Calculated properties

Cs3Na9(BO3)4 (space group Cm)
functional: DFT-r2SCAN
formation energy per atom: -2.12 eV atom⁻¹

Hf2N2ScTl (space group P63/mmc, No. 194)
functional: DFT (LDA)
formation energy per atom: -1.56 eV atom⁻¹

BeNbNi6 (space group Pm-3m, No. 221)
functional: DFT-r2SCAN
formation energy per atom: -0.21 eV atom⁻¹

InIrO4 (space group Cmmm)
functional: DFT-r2SCAN
formation energy per atom: -1.22 eV atom⁻¹